Sr2CaPt4Sb3 [P-4m2] by r2SCAN => width of hyperbolic range 0.00 eV, mean interband ε2 from 800 to 2500 nm 21
MgPt5Ta4 [P4/mmm] by r2SCAN => width of hyperbolic range 0.00 eV, mean interband ε2 from 800 to 2500 nm 40
ClHPa [R-3m] by r2SCAN+rVV10 => width of hyperbolic range 0.06 eV, mean interband ε2 from 800 to 2500 nm 19
As2ErNi4 [P42/mnm] by r2SCAN => width of hyperbolic range 0.00 eV, mean interband ε2 from 800 to 2500 nm 41
Ba3Rh4Zn2 [C2/m] by r2SCAN => width of hyperbolic range 0.00 eV, mean interband ε2 from 800 to 2500 nm 28
Hf2YZn6 [P6/mmm] by r2SCAN => width of hyperbolic range 0.00 eV, mean interband ε2 from 800 to 2500 nm 27
AgSn2Zr [P4/nmm] by r2SCAN => width of hyperbolic range 0.00 eV, mean interband ε2 from 800 to 2500 nm 32
C3Hf4S [P63/mmc] by r2SCAN => width of hyperbolic range 0.00 eV, mean interband ε2 from 800 to 2500 nm 35
CaGa2SrZn2 [P-3m1] by r2SCAN => width of hyperbolic range 0.00 eV, mean interband ε2 from 800 to 2500 nm 24
Ga2Sc [Cmmm] by r2SCAN => width of hyperbolic range 0.00 eV, mean interband ε2 from 800 to 2500 nm 41
SrCa14Mg [P4/mmm] by r2SCAN => width of hyperbolic range 0.00 eV, mean interband ε2 from 800 to 2500 nm 19
Pt3Rh2Sc4 [C2/m] by r2SCAN => width of hyperbolic range 0.00 eV, mean interband ε2 from 800 to 2500 nm 42
LaRuZn [P-62m] by r2SCAN => width of hyperbolic range 0.00 eV, mean interband ε2 from 800 to 2500 nm 52
KLaLiTe4 [P4/nmm] by r2SCAN+rVV10 => width of hyperbolic range 1.82 eV, mean interband ε2 from 800 to 2500 nm 5.7
Hf3ScTe8 [R-3m] by r2SCAN+rVV10 => width of hyperbolic range 0.00 eV, mean interband ε2 from 800 to 2500 nm 5.8
AuBa2Sn [P4/mmm] by r2SCAN => width of hyperbolic range 0.17 eV, mean interband ε2 from 800 to 2500 nm 18
CdLi4 [C2/m] by r2SCAN => width of hyperbolic range 0.00 eV, mean interband ε2 from 800 to 2500 nm 23
Sc3Se4 [R-3m] by r2SCAN+rVV10 => width of hyperbolic range 0.34 eV, mean interband ε2 from 800 to 2500 nm 6.3
Au2Sr3Zn9 [Immm] by r2SCAN => width of hyperbolic range 0.00 eV, mean interband ε2 from 800 to 2500 nm 49
Ti2Nb5Rh [Pbam] by r2SCAN => width of hyperbolic range 0.00 eV, mean interband ε2 from 800 to 2500 nm 58
Nb6Mo2Ga [P-3m1] by r2SCAN => width of hyperbolic range 0.00 eV, mean interband ε2 from 800 to 2500 nm 75
Pd8Bi4S [Pmm2] by r2SCAN => width of hyperbolic range 0.00 eV, mean interband ε2 from 800 to 2500 nm 51
CuGaSn [R-3m] by r2SCAN => width of hyperbolic range 0.00 eV, mean interband ε2 from 800 to 2500 nm 22
Al4Au6La [P-6m2] by r2SCAN => width of hyperbolic range 0.00 eV, mean interband ε2 from 800 to 2500 nm 44
CaCu4Rh2 [I4/mmm] by r2SCAN => width of hyperbolic range 0.00 eV, mean interband ε2 from 800 to 2500 nm 37
Au2InSn [Pm] by r2SCAN => width of hyperbolic range 0.00 eV, mean interband ε2 from 800 to 2500 nm 58
Bi9La2Sr [P4/mmm] by r2SCAN+rVV10 => width of hyperbolic range 0.00 eV, mean interband ε2 from 800 to 2500 nm 42
Ti4VRh3 [I4/mmm] by r2SCAN => width of hyperbolic range 0.00 eV, mean interband ε2 from 800 to 2500 nm 57
CoRh2Zr6 [Amm2] by r2SCAN => width of hyperbolic range 0.00 eV, mean interband ε2 from 800 to 2500 nm 57
In5Te [Cm] by r2SCAN => width of hyperbolic range 0.00 eV, mean interband ε2 from 800 to 2500 nm 63
AgMg2Zn6 [C2/m] by r2SCAN => width of hyperbolic range 0.00 eV, mean interband ε2 from 800 to 2500 nm 59
RhAuZn [P63/mmc] by r2SCAN => width of hyperbolic range 0.00 eV, mean interband ε2 from 800 to 2500 nm 34